1. solid W(C4H6)3 (C4H6 has SMILES C=CC=C), molecular crystal, space group P63/m, 2 formula units per primitive cell, hypothetical packing copied from the Mo analogue, an ordered model of a disordered crystal: rev-vdW-DF2 (remark: this method missed its lab check on differences between like compounds) zero-point contribution to ΔH$_{sub}$ -1.9 kJ mol⁻¹
2. the sublimation Al2(NEt2)2H4(s) → Al2(NEt2)2H4(g), molecular crystal, space group P21/c, 2 formula units per primitive cell: rev-vdW-DF2 (remark: this method missed its lab check on differences between like compounds) zero-point contribution to ΔH$_{sub}$ -1.9 kJ mol⁻¹
3. solid C8H12Si (SMILES C=C[Si](C=C)(C=C)C=C), molecular crystal, space group Pbca, 8 formula units per primitive cell: rev-vdW-DF2 (remark: this method missed its lab check on differences between like compounds) zero-point contribution to ΔH$_{sub}$ -2.8 kJ mol⁻¹
4. solid Ru(C5H4Me)(CO)2I, molecular crystal, space group P-1, 2 formula units per primitive cell: rev-vdW-DF2 (remark: this method missed its lab check on differences between like compounds) zero-point contribution to ΔH$_{sub}$ -2.7 kJ mol⁻¹
5. solid Sc(iPr-guan)3, molecular crystal, space group P-1, 2 formula units per primitive cell: rev-vdW-DF2 (remark: this method missed its lab check on differences between like compounds) zero-point contribution to ΔH$_{sub}$ -3.7 kJ mol⁻¹
6. bulk solid Au(PF$_{3}$)Cl, molecular crystal, space group Pnma, 4 formula units per primitive cell: rev-vdW-DF2 (remark: this method missed its lab check on differences between like compounds) zero-point contribution to ΔH$_{sub}$ -1.8 kJ mol⁻¹
7. the sublimation 1/2 In2(C2H7N2)2(Me)4(s) → InC4H13N2(g) (C2H7N2 has SMILES CN(C)[NH-]), molecular crystal, space group P-1, 1 formula unit per primitive cell, hypothetical packing copied from the Ga analogue: rev-vdW-DF2 (remark: this method missed its lab check on differences between like compounds; the real compound may be bridged, and far less volatile) zero-point contribution to ΔH$_{sub}$ -7.6 kJ mol⁻¹
8. sublimation of solid Mo$_{2}$O$_{2}$Cl$_{8}$ to gaseous Mo$_{2}$O$_{2}$Cl$_{8}$, molecular crystal, space group P-1, 1 formula unit per primitive cell: rev-vdW-DF2 (remark: this method missed its lab check on differences between like compounds) zero-point contribution to ΔH$_{sub}$ -2.3 kJ mol⁻¹
9. solid C3H6F5NOSi (SMILES C[N+]1(C)O[Si-]1(F)(F)C(F)(F)F), molecular crystal, space group Pnma, 4 formula units per primitive cell: rev-vdW-DF2 (remark: this method missed its lab check on differences between like compounds) zero-point contribution to ΔH$_{sub}$ -2.7 kJ mol⁻¹
10. process 1/2 Mo$_{2}$(O$_{2}$CCF$_{3}$)$_{4}$ (solid) → MoC$_{4}$F$_{6}$O$_{4}$ (gas), molecular crystal, space group P-1, 1 formula unit per primitive cell: rev-vdW-DF2 (remark: this method missed its lab check on differences between like compounds) zero-point contribution to ΔH$_{sub}$ -8.5 kJ mol⁻¹
11. sublimation Al2(C6H12NO)2(Me)4(s) → Al2(C6H12NO)2(Me)4(g) (C6H12NO has SMILES CC([O-])=NC(C)(C)C), molecular crystal, space group C2: rev-vdW-DF2 (remark: this method missed its lab check on differences between like compounds) zero-point contribution to ΔH$_{sub}$ -5.2 kJ mol⁻¹
12. sublimation Cu3(C5HF6N2)3(s) → Cu3(C5HF6N2)3(g) (C5HF6N2 has SMILES FC(F)(F)c1cc(C(F)(F)F)[n-]n1), molecular crystal, space group P-1, 2 formula units per primitive cell: rev-vdW-DF2 (remark: this method missed its lab check on differences between like compounds) zero-point contribution to ΔH$_{sub}$ -2.9 kJ mol⁻¹
13. sublimation 1/2 Ti2(OiPr)6Cl2(s) → TiC9ClH21O3(g), molecular crystal, space group P43212, 4 formula units per primitive cell: rev-vdW-DF2 (remark: this method missed its lab check on differences between like compounds) zero-point contribution to ΔH$_{sub}$ -4.5 kJ mol⁻¹
14. Cu(acac)2(s), molecular crystal, space group P21/c, 2 formula units per primitive cell: rev-vdW-DF2 (remark: this method missed its lab check on differences between like compounds) zero-point contribution to ΔH$_{sub}$ -3.6 kJ mol⁻¹
15. solid Al(C5H7O3)3 (C5H7O3 has SMILES COC(=O)C=C(C)[O-]), molecular crystal, space group P-1, 2 formula units per primitive cell: rev-vdW-DF2 (remark: this method missed its lab check on differences between like compounds) zero-point contribution to ΔH$_{sub}$ -5.9 kJ mol⁻¹
16. sublimation 1/2 Rh2(C11H19N2)4(s) → RhC22H38N4(g) (C11H19N2 has SMILES CC(C)(C)c1cc(C(C)(C)C)[n-]n1), molecular crystal, space group C2/c, 2 formula units per primitive cell: rev-vdW-DF2 (remark: this method missed its lab check on differences between like compounds) zero-point contribution to ΔH$_{sub}$ -6.3 kJ mol⁻¹